DFT results

Crystal	Space group	System	Method	Quadrupole coupling eQVzz/h of ³³S [MHz]	Net spin on the atom (in its Voronoi cell) [electrons]
alpha-quartz SiO2	P3221	S on O's site next to Zr on Si's site, charge +1, spin 1/2, about C1 symmetry, nucleus: S with 1 Si at 2.13 Å and 1 Zr at 2.75 Å, part of the defect and with the most spin	PBEsol on HSE06 geometries	-36.1	0.807